Calculations on BiKMg2Se [#63] with Kwant, on bands from HSE06 with spin-orbit coupling yield a forward-bias peak tunneling current of 1.4 log₁₀ of A/cm², a zero-bias tunneling resistance of -3.2 log₁₀ of Ω cm² and a tunnelling current at a reverse bias of 0.3 V of 3.8 log₁₀ of A/cm².
With Kwant, on bands from HSE06 with spin-orbit coupling, we obtain for BeKSb [#194] (remark: or less, for an indirect gap, without phonons) a forward-bias peak tunneling current of -6 log₁₀ of A/cm² and a tunnelling current at a reverse bias of 0.3 V of -6 log₁₀ of A/cm².